{"compound": "ordered Cd2Sn0.5Si0.5O4", "space_group": "F-43m, no. 216", "system": "Cd-site Al (Al_Cd), 25% Al", "method": "DFT (PBE)", "calculated energy gap between occupied and unoccupied states [eV]": 0.000}
{"compound": "MoSeTe", "space_group": "P-3m1", "system": "As substituting for Se, 1 in 8", "method": "DFT (LDA)", "calculated energy gap between occupied and unoccupied states [eV]": 0.000}
{"compound": "WMoO6", "space_group": "P4mm", "system": "N substituting for O (next to 1 W), 1 in 24", "method": "DFT (PBEsol)", "calculated energy gap between occupied and unoccupied states [eV]": 0.000}
{"compound": "alpha-germanium(II) telluride", "space_group": "R3m, no. 160", "system": "under -1.6% of biaxial strain in the (0001) plane", "method": "DFT (PBEsol)", "calculated energy gap between occupied and unoccupied states [eV]": 0.175}
{"compound": "rubidium molybdenum sulfide Rb4MoS4", "space_group": "P-43m, no. 215", "method": "hybrid DFT (HSE06)", "calculated energy gap between occupied and unoccupied states [eV]": 1.524, "largest local spin magnetic moment μ_spin [μ_B]": 1.171}
{"compound": "ordered W0.25Mo0.75Se0.5Te1.5", "space_group": "Pmm2, no. 25", "system": "Mo-site Bi (Bi_Mo) (next to 6 Te), 1 in 6", "method": "DFT (LDA)", "calculated energy gap between occupied and unoccupied states [eV]": 0.000}
{"compound": "β-Ag2Te", "space_group": "P21/c", "method": "vdW-DF-cx", "calculated energy gap between occupied and unoccupied states [eV]": 0.000}
{"compound": "Ga3As2Bi", "space_group": "P1, no. 1", "system": "Ga-site Ge (Ge_Ga) (site 5 of 6), 1 in 12", "method": "DFT (LDA)", "calculated energy gap between occupied and unoccupied states [eV]": 0.000}
{"compound": "Mg2Si", "space_group": "Fm-3m", "observed": "band gap = 0.77 eV (antifluorite, 0 K)", "method": "DFT (PBEsol)", "calculated energy gap between occupied and unoccupied states [eV]": 0.102, "calculated largest eigenvalue gap in the neighborhood of the Fermi level [eV]": 0.239}
{"compound": "Ba3Sr3P4O16", "space_group": "C2/m", "system": "Cl substituting for O (site 1 of 6), 1 in 16", "method": "HSE06@PBE", "calculated energy gap between occupied and unoccupied states [eV]": 2.392, "net magnetic moment of the simulation cell (spin only) [μ_B]": 1, "largest local spin magnetic moment μ_spin [μ_B]": 0.259}
{"compound": "PbSn2SSe2", "space_group": "P3m1, no. 156", "system": "Pb-site Bi (Bi_Pb), 1 in 4", "method": "AM05", "calculated energy gap between occupied and unoccupied states [eV]": 0.000}
{"compound": "hexagonal-diamond germanium", "system": "substitutional Al (Al_Ge), under +2.4% of biaxial strain in the (0001) plane, 3.12% Al", "method": "DFT (PBE)", "calculated energy gap between occupied and unoccupied states [eV]": 0.000}
{"compound": "InGaAlP3", "space_group": "Cm", "system": "neutral P vacancy (next to 1 Al, 2 Ga and 1 In), under +1.6% of biaxial strain in the (100) plane (on the ordered crystal's own axes), 36-atom cell", "method": "hybrid DFT (HSE06)", "calculated energy gap between occupied and unoccupied states [eV]": 0.000}
{"compound": "Si3Ge", "space_group": "P-4m2", "system": "neutral Cu interstitial, 32-atom cell", "method": "GFN1-xTB (tight binding)", "calculated energy gap between occupied and unoccupied states [eV]": 0.000}
{"compound": "Sb2Se2Te", "system": "Te-site Bi (Bi_Te) in a sheet, 1 in 7", "method": "hybrid DFT (HSE06)", "remark": "doubtful: the k-points may have missed a band edge, or a crossing of bands", "calculated energy gap between occupied and unoccupied states [eV]": 0.191}
{"compound": "barium metatitanate", "space_group": "Pmm2, no. 25", "system": "O-site N (N_O) (site 2 of 3), under +0.8% of biaxial strain in the (100) plane, 1 in 24", "method": "hybrid DFT (HSE06)", "calculated energy gap between occupied and unoccupied states [eV]": 2.000, "net magnetic moment of the simulation cell (spin only) [μ_B]": 1, "largest local spin magnetic moment μ_spin [μ_B]": 0.612}
{"compound": "indium gallium aluminum antimonide InGa4AlSb6", "space_group": "P3m1, no. 156", "system": "neutral missing Sb atom (v_Sb) (site 1 of 6), 36-atom cell", "method": "PW91", "calculated energy gap between occupied and unoccupied states [eV]": 0.000}
{"compound": "magnesium tin nitride", "space_group": "P3m1, no. 156", "method": "DFT (PBEsol)", "calculated energy gap between occupied and unoccupied states [eV]": 0.000}
{"compound": "yttrium scandium indium nitride YScIn2N4", "space_group": "Pmmm, no. 47", "method": "DFT (LDA)", "calculated energy gap between occupied and unoccupied states [eV]": 0.000}
{"compound": "lithium strontium titanium hydride LiSrTiH6", "space_group": "F-43m, no. 216", "system": "Li-site Ni (Ni_Li), 1 in 4", "method": "revPBE", "calculated energy gap between occupied and unoccupied states [eV]": 0.000}
{"compound": "Ba3SrSi8", "space_group": "R32", "system": "neutral H interstitial, 24-atom cell", "method": "rSCAN", "calculated energy gap between occupied and unoccupied states [eV]": 0.000}
{"compound": "palladous bromide", "space_group": "C2/c, no. 15", "system": "Br-site Te (Te_Br), 4.17% Te", "method": "DFT (PBEsol)", "calculated energy gap between occupied and unoccupied states [eV]": 0.143}
{"compound": "indium aluminum oxide InAlO3", "space_group": "R32, no. 155", "system": "O-site N (N_O) (4-fold site), 16.7% N", "method": "HSE06@PBE", "calculated energy gap between occupied and unoccupied states [eV]": 1.680, "net magnetic moment of the simulation cell (spin only) [μ_B]": 1, "largest local spin magnetic moment μ_spin [μ_B]": 0.260}
{"compound": "chalcopyrite zinc tin antimonide", "method": "DFT (PBEsol)", "calculated energy gap between occupied and unoccupied states [eV]": 0.000}
{"compound": "platinum palladium selenide PtPdSe4", "space_group": "P2_1/c, no. 14", "system": "neutral missing Pd atom (v_Pd), 24-atom cell", "method": "DFT (PBEsol)", "calculated energy gap between occupied and unoccupied states [eV]": 0.000}
{"compound": "alpha-germanium(II) selenide", "space_group": "Pnma, no. 62", "system": "neutral Ge interstitial (Ge_i), 32-atom cell", "method": "r2SCAN+rVV10", "calculated energy gap between occupied and unoccupied states [eV]": 0.000}
{"compound": "ordered SnSe0.5Te0.5", "space_group": "R-3m, no. 166", "system": "neutral missing Sn atom (v_Sn), 28-atom cell", "method": "DFT (PBEsol)", "calculated energy gap between occupied and unoccupied states [eV]": 0.000}
{"compound": "ordered Hf0.5Zr0.5S0.5Se1.5", "space_group": "P3m1, no. 156", "method": "DFT (LDA)", "calculated energy gap between occupied and unoccupied states [eV]": 0.134, "calculated largest eigenvalue gap in the neighborhood of the Fermi level [eV]": 0.204}
{"compound": "Ge7Si5", "space_group": "P3m1, no. 156", "system": "neutral missing Si atom (v_Si) (site 4 of 5), 48-atom cell", "method": "GFN1-xTB (tight binding)", "calculated energy gap between occupied and unoccupied states [eV]": 0.000}
{"compound": "InGe14Si3", "space_group": "P31m, no. 157", "system": "close pair", "method": "GFN1-xTB (tight binding)", "calculated energy gap between occupied and unoccupied states [eV]": 0.000}
{"compound": "nevskite (bismuth monoselenide)", "space_group": "P-3m1, no. 164", "system": "Bi-site Pb (Pb_Bi) (site 1 of 3), 1 in 18", "method": "PBE0", "remark": "doubtful: the step to a band edge, which was taken from another method's bands, may not hold here", "calculated energy gap between occupied and unoccupied states [eV]": 0.000}
{"compound": "ordered BiSbSe0.5Te2.5", "space_group": "R3m, no. 160", "system": "Bi-site Pb (Pb_Bi) (site 1 of 2), 25% Pb", "method": "DFT (LDA)", "calculated energy gap between occupied and unoccupied states [eV]": 0.000}